AgSrI5Br (space group No. 1) was studied in PET-OMAD-S (machine-learned potential), where its mean atomic volume equals 40 Å3/atom.

Within SOGGA, Ta5Pd2 (space group I4/mmm) is found to have a mean atomic volume of 17 Å3/atom.